Calculations on missing O atom with N added, near the boundary of amorphous SiO2 on amorphous InGaZnO4 (model 2) (3.2 Å into the amorphous InGaZnO4 from interface 1) with DFT-HSE06 (remark: one site in one model) yield a net spin moment, q = +1 of 0.00 μ_B, a N–O bond length, the shortest bond of the N atom, in charge state +1 of 1.503 Å and a Q(N) from IAO analysis, charge state +1 of -0.85 e.

Calculations on hydrogen at an interstitial site near the interface of nitrided SiO2 with the polar basal faces of 4H-SiC (3.5 Å into the amorphous SiO2 from interface 1, the Si face, (0001), of 4H-SiC against nitrided SiO2, bonded to 1 C at charge +1, bonded to 1 Si at charge -1) with DFT-HSE06 (remark: one site in one model; its depth differs with its charge) yield a net spin moment, q = +1 of 0.00 μ_B, a H–C bond length, the shortest bond of the H atom, in charge state +1 of 1.082 Å and a Q(H) from IAO analysis, charge state +1 of 0.22 e.